Calculated properties

Q: What does PBEsol give for In3Ga3Sb2P4 (Cm)?
A: The B0 is 62 GPa.